Calculated properties

molecularly adsorbed 1,3-cyclohexadiene on Ir (111), 1.61 nm² cell, chd: 1,3-cyclohexadiene; rev-vdW-DF2 (remark: at best metastable in rev-vdW-DF2; a forced packing, past saturation); work function at an adsorbate density of 4.3 nm⁻²: 3.82 eV; q_Bader per adsorbate (average, 4.3 nm⁻²): -0.21 e; work function at an adsorbate density of 5.6 nm⁻²: 3.82 eV; q_Bader per adsorbate (average, 5.6 nm⁻²): -0.23 e
initially bare Cu(110), after adsorbing 5.6 I per nm², 0.72 nm² cell; RPBE//r2SCAN+rVV10 (remark: r2SCAN+rVV10 missed its lab check on level shifts); work function: 4.21 eV; work function change relative to the unmodified surface: -0.09 eV
initially unpassivated ruthenium (0001) surface with bromine adsorbed to an areal density of 5.3 atoms/nm², 0.76 nm² slab cell; r2SCAN+rVV10 (remark: this method missed its lab check on level shifts); work function: 4.62 eV; work function change relative to the unmodified surface: -0.46 eV
Mo(110) with an adlayer of P atoms, slab cell with a surface area of 1.12 nm²; rev-vdW-DF2 (remark: at best metastable in rev-vdW-DF2); work function at an adsorbate density of 16.9 nm⁻²: 4.60 eV; q_Bader per adsorbate (average, 16.9 nm⁻²): -0.26 e
CoSi2 (cobalt disilicide) in Fm-3m, freestanding 1.84 nm (111) film, slab of 18 atomic layers cleaved to leave Si 0.77 Å above the underlying Co plane on each face, upper face carrying an ordered array of 8.2 N adatoms per nm²; PBEsol on rescaled r2SCAN geometries (remark: this method missed its lab check on elements' work functions); average work function of the top and bottom surfaces: 5.12 eV
NiSi (nickel monosilicide) in Pnma, freestanding [100]-oriented nanowire, 0.64 nm in diameter,, wire stoichiometry Ni7Si7, 14 atoms in the 1D unit cell; r²SCAN (remark: this method missed its lab check on elements' work functions; partly reconstructed from the ideal cut; magnetic here, unlike the bulk, perhaps spuriously); work function: 4.72 eV